{"formula": "bcc-Mo(110)/O/bcc-Mo(110) with an interfacial O areal density of 21.4 nm⁻²", "case": "from bottom to top, no twist between close-packed directions", "xc": "r²SCAN", "remark": "an idealized interface; a lower structure may exist", "average Bader charge of O atoms in the interlayer [e]": -1.14, "d_min(O-Mo) [Å]": 2.00}